* NaBaAgHfS4 in P-42c: DFT-r2SCAN photon energy at which the absorption coefficient reaches 10 μm⁻¹ 3.098 eV, spectral reflectance at 589 nm 19.17 %, n at 589 nm 2.557, extinction coefficient at 589 nm 0.044, n at 193 nm 1.923, extinction coefficient at 193 nm 1.526
* trigonal ZrVMo2N4 in P3m1, #156: RPA@r2SCAN formation energy per atom -0.78 eV per atom